DFT results

Crystal; System; Theory; Remark; Result
a-HfO₂ with OH coverage of 6.7 nm⁻²; C atom (bonded to 3 H and C) of intact adsorbed EtI, surface coverage 0.84 nm⁻²; r²SCAN ΔSCF on r²SCAN+rVV10 geometries; "its lab check passed, but had no case like this; one small patch, and a learned potential made the glass"; core-level C 1s binding energy (from the vacuum level of the adsorbate-free surface, calibrated to one measured line) 289.90 eV
Ru(0001), with a full layer of H in fcc hollows; "C atom (in C7H20NSi, which has no bond to the surface; bonded to 3 H and Si; C-Si 1.85 Å; one of 2 alike) of reacted SiMe3(NEt2) (turned into C7H20NSi (with H from the slab, with no bond to the surface)), coverage 0.99 per nm²"; PBEsol ΔSCF on r²SCAN+rVV10 geometries; "its lab check passed, but had no case like this; other products may be lower; the hole is probably overscreened in this small cell; a charge-transfer final state, so the main line may lie higher"; core-level C 1s binding energy (from the Fermi level, calibrated to one measured line) 285.41 eV
amorphous SiO2 with 4.1 OH per nm²; "C atom (in a molecule with no bond to the surface; bonded to O and Co; one of 2 alike) of intact adsorbed CoCp(CO)2, coverage 0.69 per nm²"; HSE06 ΔSCF on r²SCAN+rVV10 geometries; "its lab check passed, but had no case like this; one small patch, and a learned potential made the glass; the surface is metastable, as it has a lower form"; core-level C 1s binding energy (from the vacuum level of the adsorbate-free surface, calibrated to one measured line) 292.96 eV
p(2×1)-O/Mo(110) (0.5 ML, threefold hollow); C atom (bonded to 3 H and C) of intact adsorbed EtCOOH, surface coverage 0.89 nm⁻²; PBEsol ΔSCF on r²SCAN+rVV10 geometries; its lab check passed, but had no case like this; core-level C 1s binding energy (from the Fermi level, calibrated to one measured line) 285.19 eV
pristine p(2×2)-reconstructed Si(100) with buckled dimers; C atom (bonded to 3 H and Al, and to Si of the surface) of intact adsorbed AlHMe2, surface coverage 0.85 nm⁻²; HSE06 ΔSCF on r²SCAN+rVV10 geometries; "its lab check passed, but had no case like this; at best metastable, as a reacted form is lower"; core-level C 1s binding energy (from the vacuum level of the adsorbate-free surface, calibrated to one measured line) 290.27 eV
bare α-Al2O3(0001); "C atom (bonded to 2 H, C and Ga; one of 2 alike) of intact adsorbed GaEt3, coverage 0.73 per nm²"; PBEsol ΔSCF on r²SCAN+rVV10 geometries; "its lab check passed, but had no case like this; at best metastable, as a reacted form is lower"; core-level C 1s binding energy (from the vacuum level of the adsorbate-free surface, calibrated to one measured line) 289.31 eV
amorphous InGaZnO4 with 6.9 OH per nm²; "C atom (in C4H10Al; bonded to 2 H, C and Al; C-C 1.53 Å, C-Al 1.97 Å) of reacted AlEt3 (split into C4H10Al (on O) and C2H5 (on Ga)), coverage 0.86 per nm²"; PBEsol ΔSCF on r²SCAN+rVV10 geometries; "its lab check passed, but had no case like this; one small patch, and a learned potential made the glass; the surface is metastable, as it has a lower form; other products may be lower"; core-level C 1s binding energy (from the vacuum level of the adsorbate-free surface, calibrated to one measured line) 288.38 eV